tetragonal MnGaGe (manganese gallium germanide) (No. 129), (100) surface, t$_{film}$ = 7.9 Å by GGA-PBE -> surface energy σ 1.08 J/m²
rhombohedral SbVC$_2$ (No. 160), ultrathin sheet, thickness of 4 layers by DFT-LDA -> calculated VBM–CBM gap 0.00 eV